Calculated properties

r2SCAN+SOC run on NbWMo4 in #2 finished: V/N = 16 Å³/atom
r2SCAN+rVV10 run on Heusler ScCo2Sn, +3% biaxial (001) strain at constant perpendicular cell length finished: total magnetic moment per atom = 0.3 μ_B/atom; vs measured: unstrained ScCo2Sn (Fm-3m): saturation moment per atom = 0.255 μB (at 4.2 or 5 K)
mBEEF run on Cd3Hg3Se2Te4 in #8 (remark: doubtful: the gap is so narrow that the bands may be crossed or inverted) finished: calculated lowest direct band-gap energy E_dir = 0.111 eV
B3LYP run on Mg3Zn3SeTe5 in #156 finished: calculated energy band gap = 1.9 eV
r2SCAN meta-GGA run on Ba3CaTe4 in Cmmm, +1% biaxial strain in the (001) plane (remark: without LO-TO splitting) finished: highest phonon wavenumber at q = 0 (without LO–TO splitting) = 152 1/cm
RPA@r2SCAN run on W2MoRu in #225 finished: ΔEf = 0.2 eV/atom
DD-RSH-CAM run on ordered Al0.5In0.5GaS2Se in #1, uniaxial [010] strain of +1.6% finished: calculated lowest direct band-gap energy E_dir = 2.237 eV
rMS-RPBEl run on Hf2InAlC in P4/mmm finished: ΔEf = -0.3 eV/atom
r2SCAN+D3(BJ) run on ordered Ge0.5Si0.5C in #187, uniaxial [1-100] strain of +1% finished: lowest zone-center optical phonon frequency (negative if imaginary) = 36.85 1/cm, κl,avg (300 K) = 63.71 W m⁻¹ K⁻¹, basal-plane (⊥ c) lattice thermal conductivity at T = 300 K = 94.49 W m⁻¹ K⁻¹, κL,c(300 K) = 2.147 W m⁻¹ K⁻¹, direction-averaged lattice contribution to the thermal conductivity at 300 K with every element isotopically pure = 67.44 W m⁻¹ K⁻¹
DFT-LDA run on Al2NP in R3m, -3.6% biaxial strain in the (0001) plane finished: calculated energy band gap = 0.0 eV
DFT (PBEsol) run on LiZrBi in #129 finished: ΔEf = -0.3 eV/atom
PET-OMat-S (machine-learned potential) run on SnGeSi in P3m1 finished: lowest zone-center optical phonon frequency (negative if imaginary) = 33.05 1/cm